Calculated properties

| Crystal | Space group | Case | Theory | Remark | Result |
|---|---|---|---|---|---|
| gaseous TaCl3(NC4H8) | - | name: trichloro(pyrrolidino)tantalum | ωB97M-V//ωB97X-D3(BJ) | not checked against measurements | adiabatic ionisation potential (AIP) 6.33 eV |
| wurtzite gallium(III) nitride | P63mc, no. 186 | B–P complex (B_Ga–P_N), charge 0, atom: P with 1 B at 1.96 Å and 3 Ga at 2.23 Å, part of the defect | r2SCAN ΔSCF | such values missed their lab check, which had only other elements | P 2p XPS chemical shift vs. P on the Ga site (q = +2) -6.04 eV; initial-state term of ΔEB(P 2p) (reference: P on the Ga site, defect charge +2) -5.59 eV; P 2p XPS shift due to final-state effects (referenced to phosphorus substituting for gallium in the +2 charge state) -0.45 eV |
| amorphous indium gallium zinc oxide with an atomic ratio of In:Ga:Zn = 1:1:4 | - | Zn atom (bonded to 4 O; 1.89 Å from the defect) at an O vacancy holding one H (charge -1; as H on metal; the missing O was bonded to 4 Zn; nearest metals Zn at 1.9 Å, Zn at 2.1 Å, Zn at 2.1 Å, Zn at 2.8 Å and Zn at 3.0 Å) | r2SCAN | not checked against measurements; a learned potential made the glass; it may ionize in a larger cell; metals trap two of the electrons, and in HSE06 such forms are almost never as stable as charge +1; without the cell's charged background, about 0.2 eV higher per unit of positive charge; with the core hole its sign may differ | initial-state contribution to the Zn 1s binding energy shift from the average over Zn atoms in the defect-free film 0.30 eV; Zn 1s binding energy shift without final-state effects, relative to the same atom in the absence of the defect 0.27 eV |
| the gas-phase reaction ZnMe(NMe2) → Zn(NMe2) + Me | - | - | a collision-limit estimate on PBE0-D3(BJ) | not checked against measurements | common logarithm of an upper bound on the high-pressure-limit rate constant in s⁻¹ at 200 °C -15.6; common logarithm of an upper bound on the high-pressure-limit rate constant in s⁻¹ at 300 °C -9.7; common logarithm of an upper bound on the high-pressure-limit rate constant in s⁻¹ at 400 °C -5.5 |
| the gas-phase reaction AlEt3(PH3) → AlEt3 + PH3 | - | - | ωB97M-V//PBE0-D3(BJ) | this method missed its lab check | ΔH_diss(298 K) of the bond 43.2 kJ mol⁻¹; Gibbs free energy change of the reaction at 298 K and 1 bar 2 kJ mol⁻¹; Gibbs free energy change of the reaction at 500 K and 1 bar -27 kJ mol⁻¹; Gibbs free energy change of the reaction at 700 K and 1 bar -55 kJ mol⁻¹ |
| H2O/Ru(10-11) adsorption system | - | - | rev-vdW-DF2 | this method missed its lab check on binding energies | Gibbs free energy change on adsorption (harmonic) at 200 °C and 10 Pa 0.41 eV; Gibbs free energy change on adsorption (harmonic) at 300 °C and 10 Pa 0.61 eV; Gibbs free energy change on adsorption (harmonic) at 400 °C and 10 Pa 0.82 eV |
| isolated neutral H–In diatomic system | - | lowest electronic state found, relative to the separated-atom limit | scalar-relativistic MP2 | not checked against measurements | energy relative to the separated atoms at R = 0.25 Å 647.4 eV; energy relative to the separated atoms at R = 0.3 Å 440.2 eV; energy relative to the separated atoms at R = 0.35 Å 305.5 eV; energy relative to the separated atoms at R = 0.4 Å 215.7 eV; energy relative to the separated atoms at R = 0.45 Å 155.1 eV; energy relative to the separated atoms at R = 0.5 Å 113.6 eV |
| magnesia (MgO) | Fm-3m, no. 225 | As dopant on an O site (As_O), charge state -1, free-carrier scattering neglected, defect concentration 1 × 10²⁰ cm⁻³ | HSE06 (partly with r2SCAN force constants) + T-matrix and Boltzmann transport | the same calculation in r2SCAN missed its lab check on dopants that give free carriers; the defect's scattering is probably a little low | κph at T = 200 K 51.8 W/(m K); κph at T = 400 K 28.2 W/(m K); κph at T = 600 K 19.4 W/(m K) |
| bixbyite indium(III) oxide | - | Be dopant on an In site (Be_In), 24d Wyckoff site with 6 oxygen neighbors, average site–O distance 2.19 Å | G0W0@r2SCAN + r2SCAN relaxation energies | the host's gap may be too narrow; the carriers probably lie mostly on the host's atoms; not converged with the cell's size; not checked against measurements | E(2+/+) - E_VBM 0.51 eV |
| Ag on W's site in amorphous W36Si14N50 | - | mean over sites | PBEsol on r2SCAN geometries | not checked against measurements; a learned potential made the glass; some hops differ from the host atom's; only 2 sites gave a value; sites were chosen for an easy hop of the host's atom | solute–vacancy binding energy for an adjacent W vacancy (positive = attraction) 0.59 eV |
| wurtzite-type AlN with charge-balanced vacancy concentrations of 4.17% on the cation sublattice and 4.17% on the N sublattice | - | no applied stress or strain, modeled with an Al46N46 cell | HSE06 | - | c-axis longitudinal speed of sound under open-circuit conditions 10.33 km s⁻¹ |
| a-InGaZnO4 cooled at a rate of 3 × 10¹² K/s | - | In atom (bonded to 5 O and 1 H; to 5 O without the defect; 1.99 Å from the defect) at an O vacancy holding one H (charge +1; as H on metal; the missing O was bonded to 2 In and 1 Ga; nearest metals Ga at 1.8 Å, In at 2.0 Å, In at 2.4 Å, Zn at 3.2 Å and Zn at 3.3 Å) | LAK on r2SCAN geometries | such values missed their lab check, which had only other elements; a learned potential made the glass | C_Q(¹¹⁵In) 262 MHz |
| H-terminated Ge(110) (one H per surface Ge atom) | - | etch step (*Ge)(*GeH)2GeH + HF(g) + H2O(g) → (*Ge)(*GeH)2GeF + H2(g) + H2O(g) (HF replacing H, with H2O as the proton's relay), simulation box with 1.36 nm² in-plane area | r2SCAN+rVV10 | not checked against measurements | ΔE_ads of the co-adsorbed reactant pair (negative if favorable) -0.69 eV; reaction energy from separated reactants to separated products -0.42 eV; energy change on forming the adsorbed products from the separated reactants -0.79 eV; desorption energy E_des of both gas-phase products 0.37 eV |
| the aqueous cleavage of the Ge-O bond of Ge(OH)2F-OGe(OH)3 (a cluster model of GeO2) by HF | - | 3 further explicit waters, etchant at 1 mol/L, associative path | B3LYP-D4/C-PCM | this method missed its lab check | ΔG at 25 °C from the lower to the upper of the two points defining the ωB97M-V barrier 21.0 kJ mol⁻¹ |
| α-quartz GeO2 | P3121 | Fe on Ge's site | r2SCAN with HSE06 band edges | a further charge may be stable; the carriers may be the host's own; a charge may not be stable; this method missed its lab check | most positive stable charge 2 e |
| gas-phase dissociative electron attachment e⁻ + GeMe2(OMe) → GeMe2 + OCH3⁻ | - | - | B2GP-PLYP-D3(BJ)//ωB97X-D3(BJ) | not checked against measurements; a structure keeps a stray imaginary mode | thermochemical onset at 0 K 1.23 eV |